DFT results

compound & space group & case & functional & remark & result \\
\hline
S$_{4}$VW & - & sheet, ε$_{biax}$ = +1.5% in plane & r2SCAN & - & density of electronic states g(E) within roughly 0.2 eV on either side of the Fermi level 0.434 states/eV per atom \\
SrPbTi$_{2}$O$_{6}$ & Cmcm, orthorhombic & - & PBEsol+U & doubtful & electron effective mass 0.71 m₀ \\